Calculated properties

With r²SCAN, we obtain for Ho5NiPb3 (P63/mcm) a principal plasma energy ratio ħω_p,mid/ħω_p,max of 0.58, an α_sol (flat surface) of 48 %, a visible light transmittance of a film 10 nm thick of 29 %, a plasmonic quality factor −ε1/ε2 at 300 nm of 0.00, a R(300 nm) of 43 % and an absolute reflectance anisotropy between polarizations at 300 nm of 1 points. Calculations on NaIn2Ga (P4/mmm) with r2SCAN+rVV10, for the best-conducting or the mean polarisation yield a lowest plasmon resonance energy (max-conductivity or avg. polarization) of 11.54 eV. Calculations on InGa3Sb4 (P-43m, no. 215) with r2SCAN+rVV10 with the gap of HSE06, with independent particles yield a k (film, λ = 365 nm) of 1.81 and a film refractive index at 365 nm of 4.07. With r2SCAN+U, we obtain for Cu2NiTeO6 (Ibca, no. 73) (temperature: 300) (remark: without scattering by spins) a largest principal value of the r2SCAN+U BTE lattice thermal conductivity tensor at 300 K of 1.69 W/m·K, a r2SCAN+U BTE mean phonon thermal conductivity at 300 K neglecting phonon-isotope scattering of 1.66 W/m·K, a κph,a (300 K, r2SCAN+U BTE) of 1.65 W/m·K, a lattice thermal conductivity along the b axis at 300 K (BTE, r2SCAN+U) of 1.63 W/m·K and a c-axis lattice thermal conductivity at 300 K from the Boltzmann transport equation with r2SCAN+U of 1.69 W/m·K. With r2SCANh, we obtain for CuAu-ordered GaAlAs2 (P-4m2) a magnetization M of 0.00 μ_B/atom. Calculations on joséite-B (Bi4Te2S) with LDA yield a compression modulus of 46 GPa. Calculations on a (150)-oriented surface of BaCuSn2 (Cmcm, no. 63) with LDA yield a workfunction of 3.71 eV. Calculations on Ta2NiAs (P21/m, no. 11) with r²SCAN yield a magnetization M of 0.00 μ_B/atom. With r2SCAN, with independent particles, we obtain for Sm5Ru2 (C2/c, no. 15) a k (film, λ = 365 nm) of 3.21 and a film refractive index at 365 nm of 2.16. Calculations on BaAu4Ga4 (I4/m) with r²SCAN yield a minimum over directions of the r2SCAN phonon-limited resistivity ρ at 300 K of 22.03 μΩ·cm, a resistivity anisotropy ρ_max/ρ_min (r2SCAN) of 2.74, a phonon-limited resistivity at 77 K from the Ziman formula (r2SCAN) of 8.54 μΩ·cm, a phonon-limited TCR at 300 K of 0.341 % per K, a Drude relaxation time at 300 K (r2SCAN) of 11.8 fs and an unscreened plasma frequency ωp from the r²SCAN functional of 3.30 eV. With r²SCAN, we obtain for Sc6CoTe2 (P-62m) a largest local moment of 1.12 μB, a μ0M of 0.00 T, an absolute spin polarisation at the Fermi level of 0.00 % and an energy of the lowest non-ferromagnetic order relative to the ferromagnetic state of -16 meV per magnetic atom. With AMSET without the carriers' screening of phonons (r2SCAN's bands fitted to HSE06's, with spin-orbit coupling), we obtain for LaCdAsO (P4/nmm) a POP share of the total hole scattering rate at 900 K (pure crystal) of 96 %, a ratio of the maximum p-type power factor along the best axis to the worst-axis power factor at the same carrier concentration (AMSET, 900 K) of 48.4, a p-type PF_max (AMSET, best axis, 900 K) of 21.7 μW/(cm K²), an AMSET electrical conductivity at 900 K for a hole concentration of 10¹⁹ cm⁻³ of 11 S/cm and a hole mobility at p = 10¹⁹ cm⁻³ and 900 K (AMSET) of 7 cm2/V·s.